Computed values

Q: What does ωB97M-V//r2SCAN+rVV10 give for Zr(NMe2)4 adsorbed on hydroxylated monoclinic HfO2(-111), with 2.3 terminal OH and 2.3 bridging OH per nm² (adsorbed without dissociation, 0.76/nm²) (remark: not checked against measurements; at best metastable, as a reacted form is lower in r2SCAN+rVV10)?
A: The adsorption energy (negative if bound) is -3.41 eV.

Task: estimate the CCSD(T)//ωB97X-D3(BJ) result for the gas-phase dissociative ionization e⁻ + ZrEtCl2 → ZrCl2 + C2H5⁺ + 2 e⁻ (remark: not checked against measurements).
Answer: thermochemical threshold at 0 K 11.12 eV

Task: estimate the ωB97M-V//ωB97X-D3(BJ) result for the gas-phase ion-pair formation e⁻ + BMe2(OtBu) → BMe2⁺ + OtBu⁻ + e⁻ (remark: not checked against measurements).
Answer: thermochemical threshold at 0 K 9.91 eV

Task: estimate the r2SCAN+rVV10 result for polar orthorhombic (Pca21) ZrO2 with Y on 6.25% of the cation sites and compensating vacancies on 1.56% of the O sites ((111) film at +2% biaxial strain, one quasi-random Zr30Y2O63 cell, single domain, axis 1 the long one and 3 along the polarization as counted from fluorite) (remark: not checked against measurements).
Answer: e33 -1.44 C/m², e31 -2.14 C/m², e32 -2.08 C/m², e15 -0.30 C/m² and e24 0.77 C/m²

Task: estimate the transition-state theory on rev-vdW-DF2//r2SCAN+rVV10 result for Si2H6 adsorbed on clean Si0.5Ge0.5(100)-p(2×2) with buckled dimers (1.22 nm² slab cell, gas phase at 10 Pa) (remark: not checked against measurements; one random arrangement of the alloy).
Answer: log10(equilibrium coverage) of the molecularly adsorbed species at 250 °C, as a fraction of sites and with reactions neglected -7.1

Task: estimate the rev-vdW-DF2 result for the reaction Ir(acac)3* → Ir(CH3C(O)CC(CH3)O)(acac)2* + H* on Ir(111) precovered with 15.5 Si per nm² (1.61 nm² cell, acac: acetylacetonate) (remark: this method missed its lab check on clean surfaces' barriers; it binds differently on the clean surface; the clean surface's cell may differ in width).
Answer: transition-state destabilization relative to the clean surface, both energies referenced to the gas (positive = less stable) 1.65 eV

Task: estimate the ωB97M-V//ωB97X-D3(BJ) result for gaseous CF3CHCCF3 (remark: not checked against measurements).
Answer: adiabatic electron affinity (AEA) 2.85 eV

Q: What does optB88-vdW//rev-vdW-DF2 give for the reaction CH3CH2OH* → CH2CH2OH* + H* on Mo(110) precovered with 5.3 Br per nm² (1.12 nm² cell) (remark: the same calculation in rev-vdW-DF2 missed its lab check on clean surfaces' barriers; the layer rearranges into a higher form than its reference, and a lower one may exist)?
A: The energy barrier for the surface reaction from the adsorbed initial state is 1.07 eV and the ETS − E(separately adsorbed products) is 0.99 eV.

Task: estimate the DLPNO-CCSD(T)/CBS//B3LYP-D4 plus ωB97M-V/SMD solvation with no outer waters result for the aqueous equilibrium [WO2(C2H4NO2)(OH)(H2O)] + C2H5NO2 ⇌ [WO2(C2H4NO2)(C2H5NO2)(OH)] + H2O (ligand, in any protonation state: glycinate) (remark: not checked against measurements, and ωB97M-V/SMD's mean absolute error on binding constants is 8.1 log units).
Answer: common logarithm of the reaction equilibrium constant at 25 °C 3.2

Q: What does HSE06 give for an interstitial O2 molecule in amorphous In-Zn oxide (In:Zn = 1:5) (Fermi level at the conduction band minimum, against O2 gas) (remark: a learned potential made the glass; not checked against measurements, and a related check on crystals missed; without dispersion)?
A: The standard deviation of the formation energy across sites adjacent to voids in charge state -1 is 0.66 eV and the standard deviation of the formation energy across sites adjacent to voids in charge state -2 is 0.73 eV.

Task: estimate the rev-vdW-DF2//r2SCAN+rVV10 result for bis(ethylcyclopentadienyl)ruthenium adsorbed on a full inhibitor layer of 1,3-dimethylimidazol-2-ylidene (bound by IMe → C5H7N2* + ½ H2; 3.4 per nm²) on bare Cu(111) (1.48 nm² cell) (remark: not checked against measurements).
Answer: adsorption energy for molecular (undissociated) adsorption, negative if favorable -0.61 eV

Task: estimate the r2SCAN result for an In atom (bonded to 5 O; 2.66 Å from the defect) at interstitial H (charge +1; as a hydroxyl; nearest metals In at 2.5 Å, In at 2.5 Å, Zn at 2.6 Å, In at 2.7 Å and In at 2.7 Å) in amorphous InGaZnO4 of low density (4.75 g/cm³) (remark: such values missed their lab check, which had only other elements; a learned potential made the glass).
Answer: ¹¹⁵In quadrupolar coupling constant C_Q 344 MHz and asymmetry ηQ of the quadrupole coupling tensor 0.51